Simulation summary

formula; method; remark; further energy gain over its best ordinary site (at a site where it displaces an atom of the sheet, at coarser settings) [eV]
one Si guest atom on a free-standing graphene sheet with a one-ring, six-atom pore whose 6 pore-edge carbons each hold one F; r²SCAN+rVV10; not checked against measurements; 6.87
defect-free freestanding 1H-WS2 monolayer with one B atom on it; r²SCAN+rVV10; not checked against measurements; 1.25
one S atom on a free-standing h-BN monolayer with a single-hexagon pore (six atoms removed), each of the 6 pore-edge atoms saturated by one H; r²SCAN+rVV10; not checked against measurements; 2.33